Calculated properties

Calculations on NaCaBiMoO6 (Pna2_1) with DFT-r2SCAN yield a volume of 15.8 Å³ per atom.
Calculations on GeSi17C18 (Pm) with HSE06+D3 yield a calculated band gap with spin-orbit coupling of 3.03 eV and an energy above competing phases of 21 meV/atom.
Calculations on La12Nb4O27Se (P1) with DFT-r2SCAN yield a bulk modulus of 105 GPa.
With DFT-r2SCAN, we obtain for Ruddlesden-Popper Sr3Fe2O6 (I4/mmm) a volume of 13.7 Å³ per atom.
With r2SCAN+rVV10, we obtain for CsAuIn2S4 (P-3m1) a net moment of 0.00 μB per atom.
Calculations on BaCu2O4 (P4/mnc) with DFT-r2SCAN yield a net moment of 0.00 μB per atom.
With DFT-r2SCAN, we obtain for Ag3V4S8 (Cm) a density of 4.65 g/cm³, an energy above competing phases of 5 meV/atom and a cohesive energy of 4.26 eV/atom.
With r2SCANh, we obtain for AgPN2 (I-42d) a net moment of 0.00 μB per atom.
With DFT-r2SCAN, we obtain for MoBe12 (I4/mmm) a density of 3.11 g/cm³, an energy above competing phases of -25 meV/atom, a cohesive energy of 4.07 eV/atom and a states at Fermi level of 0.12 per eV per atom. Experiment gives MoBe12 (I4/mmm) a density of 3 g/cm³ (ceramic, 298 K).
Calculations on interstitial H in CaAl2O4 (P21/m) with derived from HSE06, and from the study of a defect (r2SCAN, against HSE06's band edges) yield a formation energy of H⁺ at hydrogen's donor level of 2.40 eV.
Calculations on La3TaSeS6 (P6_3) with DFT-r2SCAN yield an energy of formation of -2.01 eV per atom.
Calculations on Zn2TiSnN4 (Pmn2_1) with r2SCAN+rVV10 yield a calculated band gap of 2.25 eV.
With DFT-r2SCAN, we obtain for the (221) surface of Pt5Zn3 (Cmmm) a work function of 5.10 eV.
Calculations on CaPtAl (Pnma) with DFT-r2SCAN yield a bulk modulus of 90 GPa.
With DFT-r2SCAN, we obtain for Si4B4O7N4H2 (C2) a shear modulus of 32 GPa and a Young's modulus of 80 GPa.
With DFT-PBEsol, we obtain for Th2RhCu2 (Cmcm) a density of 11.27 g/cm³, an energy above competing phases of 28 meV/atom and a states at Fermi level of 0.70 per eV per atom.